Computed values

tetragonal intermetallic AuCu4 [No. 139]
functional: MS-B86bl
N(E) within ~0.2 eV of EF: 0.307 states/eV per atom

TiV2Ru [F-43m], at 9 GPa
functional: N12
N(E) within ~0.2 eV of EF: 1.116 states/eV per atom
mean magnitude of the group velocity on the Fermi surface: 3.892 10⁵ m/s

HfAlSi [Fdd2]
functional: HSE06
N(E) within ~0.2 eV of EF: 0.496 states/eV per atom

ZrAu2In [Pmmm], on the lattice of ZrIr2In
functional: r2SCAN+SOC
N(E) within ~0.2 eV of EF: 0.531 states/eV per atom
mean magnitude of the group velocity on the Fermi surface: 5.529 10⁵ m/s

monoclinic intermetallic AuIn2 [No. 15]
functional: WC
N(E) within ~0.2 eV of EF: 0.368 states/eV per atom

tetragonal yttrium silver oxide (YAgO) [No. 129]
functional: HSE06
N(E) within ~0.2 eV of EF: 0.128 states/eV per atom
Hill shear modulus: 29.16 GPa
aggregate Young's modulus Y (VRH): 76.95 GPa
single-crystal elastic constant C11: 126.0 GPa
single-crystal elastic constant C12: 69.93 GPa
single-crystal elastic constant C13: 38.64 GPa

orthorhombic ordered Ti0.5Hf0.5B [No. 38]
functional: PBEsol
N(E) within ~0.2 eV of EF: 0.578 states/eV per atom
mean magnitude of the group velocity on the Fermi surface: 3.630 10⁵ m/s
Hill shear modulus: 177.5 GPa
aggregate Young's modulus Y (VRH): 414.4 GPa
direction-averaged ωp: 4.621 eV
orientationally averaged ρλ figure of merit: 10.36 10⁻¹⁶ Ω m²

TlMnF6 [R-3], on the lattice of TlCoF6
functional: AM05
N(E) within ~0.2 eV of EF: 0.227 states/eV per atom
DOS spin polarization near EF: 7.27 %
largest atomic spin magnetic moment: 2.465 μ_B

tetragonal tungsten germanide (WGe2) [No. 139], uniaxial strain ∥ [110]: -0.5%
functional: r2SCAN
N(E) within ~0.2 eV of EF: 0.213 states/eV per atom
mean magnitude of the group velocity on the Fermi surface: 4.663 10⁵ m/s
strain energy: 0.493 meV atom⁻¹
uniaxial stress (tension positive): -2.019 GPa

hexagonal niobium gold zinc carbide (Nb4AuZnC2) [No. 187]
functional: LDA
N(E) within ~0.2 eV of EF: 0.520 states/eV per atom

tetragonal intermetallic Hf2Nb2Ga [No. 139]
functional: LDA
N(E) within ~0.2 eV of EF: 0.925 states/eV per atom

tetragonal intermetallic Mg2Sc2Ag3Zn [No. 115]
functional: r2SCAN+SOC
N(E) within ~0.2 eV of EF: 0.587 states/eV per atom

orthorhombic intermetallic Ba2Au [No. 64]
functional: v2-sregTM
N(E) within ~0.2 eV of EF: 0.938 states/eV per atom

FeCo2Ga [Fm-3m]
functional: r2SCAN+SOC
N(E) within ~0.2 eV of EF: 0.408 states/eV per atom
largest atomic spin magnetic moment: 2.926 μ_B
maximum absolute local orbital moment: 0.041 μ_B

Sc2Ni2Zn [Immm]
functional: optB88-vdW
N(E) within ~0.2 eV of EF: 0.669 states/eV per atom

tetragonal intermetallic ZrTi2Pd [No. 123]
functional: vdW-DF-C09
N(E) within ~0.2 eV of EF: 0.961 states/eV per atom
mean magnitude of the group velocity on the Fermi surface: 2.851 10⁵ m/s

tetragonal titanium niobium arsenide (TiNbAs) [No. 129], in the ScNbAs lattice
functional: optB88-vdW
N(E) within ~0.2 eV of EF: 0.785 states/eV per atom

orthorhombic titanium hafnium niobium carbide (TiHfNbC3) [No. 44]
functional: PBEsol
N(E) within ~0.2 eV of EF: 0.278 states/eV per atom
Hill shear modulus: 202.4 GPa
aggregate Young's modulus Y (VRH): 488.4 GPa
direction-averaged ωp: 5.192 eV
orientationally averaged ρλ figure of merit: 11.71 10⁻¹⁶ Ω m²
Poisson's ratio νH in the Hill approximation: 0.207

tetragonal ordered Si1.5Ge0.5C [No. 119], (100) biaxial strain, ε = -3%
functional: N12
N(E) within ~0.2 eV of EF: 0.152 states/eV per atom
strain energy: 14.95 meV atom⁻¹
mean in-plane stress σ∥ (positive = tensile): -4.589 GPa

tetragonal intermetallic Nb5In [No. 123], +3.6% (001) biaxial strain, out-of-plane dimension fixed
functional: HSE06
N(E) within ~0.2 eV of EF: 0.679 states/eV per atom
strain energy: 54.81 meV atom⁻¹
mean in-plane stress σ∥ (positive = tensile): 12.05 GPa

cubic strontium arsenide (Sr4As) [No. 221], in the Ba4As lattice
functional: PBEsol
remark: doubtful: the average over energy may be far from the value at the Fermi level itself, and can even change the other way
N(E) within ~0.2 eV of EF: 1.299 states/eV per atom

tetragonal intermetallic TiCuAl2 [No. 119]
functional: LDA
N(E) within ~0.2 eV of EF: 0.730 states/eV per atom
mean magnitude of the group velocity on the Fermi surface: 3.756 10⁵ m/s

Nb2CuCS2 [P3m1], at 2.5 GPa
functional: LAK
N(E) within ~0.2 eV of EF: 0.234 states/eV per atom

Ba2NiSeO6 [Fm-3m]
functional: GAM
remark: not the ground state
N(E) within ~0.2 eV of EF: 0.544 states/eV per atom
DOS spin polarization near EF: -99.23 %
largest atomic spin magnetic moment: 1.436 μ_B